r2SCAN+U run on thallium uranium neptunium oxide (Tl₂U₃NpO₁₂) (space group R3̄m) finished: mean atomic volume = 20.1 Å^3/atom
r2SCAN+rVV10 run on rubidium thallium yttrium chloride (Rb₂TlYCl₆) (space group P2₁/c) finished: mean atomic volume = 32.3 Å^3/atom
DFT (r2SCAN) run on Lu2TiO5 (space group C2/c) finished: mean atomic volume = 12.5 Å^3/atom
DFT (r2SCAN) run on cerium thorium titanium nitride (CeThTiN₄) (space group Cmcm) finished: mean atomic volume = 13.5 Å^3/atom